First-principles data

r2SCAN with HSE06 band edges run on BeZnSn2As4 (I-4), Be vacancy finished: transition level above valence band (+1/0) = 0.12 eV, transition level below conduction band (+1/0) = 1.03 eV, transition level above valence band (0/-2) = 0.32 eV, transition level below conduction band (0/-2) = 0.83 eV